First-principles data

According to DFT (PBEsol), ScAlGa2O6 (Cm) has a computed band gap of 3.1 eV.